Calculated properties

* MnFe2CoNi12 (space group R-3m, No. 166): PBEsol density of states within about 0.4 eV of the Fermi level 1.022 states/eV per atom, spin polarisation near the Fermi level -50.27 %, largest spin moment on one atom 3.051 μB
* HfZr3Ti2N6 (space group Cm, No. 8): RPBE density of states within about 0.4 eV of the Fermi level 0.375 states/eV per atom